compound & symmetry & theory & shear modulus [GPa] & elastic modulus [GPa] & expt. \\
\hline
trigonal GeSi$_{4}$Br$_{2}$ & P$\bar{3}$m1 & r2SCAN+D4 & 23 & 57 & - \\
rhombohedral Zr$_{3}$ScC$_{4}$ & R$\bar{3}$m & DFT (r2SCAN) & 143 & 348 & - \\
tetragonal Ni$_{2}$MgLa$_{2}$ & P4/mbm & DFT (r2SCAN) & 21 & 56 & - \\
triclinic Al$_{6}$HfTcSi$_{16}$O$_{48}$ & P1 & r2SCAN+rVV10 & 37 & 93 & - \\
orthorhombic ZrAgCsTe$_{2}$S & Pnma & r2SCAN+rVV10 & 18 & 46 & - \\
hexagonal AlZnLa$_{3}$SeS$_{6}$ & P6$_{3}$ & r2SCAN+rVV10 & 30 & 79 & - \\
cubic Cu$_{3}$CaO$_{4}$ & Pm$\bar{3}$n & r2SCAN+U & 70 & 184 & - \\
Cs$_{4}$ZnSe$_{4}$ & P2$_{1}$/m & r2SCAN+rVV10 & 5 & 13 & - \\
NaGaSe2 & Pna21 & r2SCAN+rVV10 & 15 & 37 & - \\
tetragonal perovskite SnTiO$_{3}$ & P4mm & r2SCAN+U & 41 & 104 & - \\
Ce2Ta2C3 & R-3m & DFT (r2SCAN) & 45 & 119 & - \\
orthorhombic TlKSO$_{4}$ & Pnma & DFT (PBEsol) & 13 & 35 & - \\
hexagonal SnCa$_{3}$O & P6$_{3}$/mmc & DFT (r2SCAN) & 47 & 110 & - \\
orthorhombic CoLaO$_{3}$ & Pnma & r2SCAN+U & 70 & 184 & CoLaO3 (R-3c): Young's modulus = 83 GPa (ceramic) \\
triclinic Hg$_{10}$GdLiSe$_{4}$S$_{8}$ & P1 & r2SCAN+rVV10 & 11 & 31 & - \\
monoclinic ordered Mg$_{0.5}$Hg$_{0.5}$Te$_{0.25}$Se$_{0.75}$ & C2 & r2SCAN+rVV10 & 14 & 39 & - \\
Ti2BN & Cmcm & DFT (r2SCAN) & 164 & 401 & - \\
BiScO3 & R3c & DFT (r2SCAN) & 42 & 109 & - \\
orthorhombic CdMgAgTlSe$_{4}$ & P222$_{1}$ & DFT (r2SCAN) & 14 & 38 & - \\
monoclinic ordered Mg$_{0.5}$Hg$_{0.5}$In$_{2}$Se$_{4}$ & Pm & r2SCAN+rVV10 & 16 & 42 & - \\
AcSnGe & I41md & DFT (r2SCAN) & 20 & 53 & - \\
rhombohedral Zr$_{5}$Ge$_{4}$ & R3 & DFT (r2SCAN) & 62 & 158 & - \\
Ti3WC4 & Cmmm & DFT (r2SCAN) & 220 & 529 & - \\
rhombohedral TaTiC & R$\bar{3}$m & DFT (r2SCAN) & 74 & 197 & - \\